First-principles data

elementary step (CH3)2NNH2* → CH3N(CH2)NH2* + H* on CH2CHCH2-covered Ru(0001) with 2.9 preadsorbed CH2CHCH2 per nm², 1.02 nm² cell by harmonic transition-state theory on RPBE//rev-vdW-DF2 (remark: any barrier to entering the layer is left out; may be too fast, as any rise to the separated fragments isn't counted) → log10 of the reactive sticking probability at 300 °C, assuming no blocking by the layer -18.6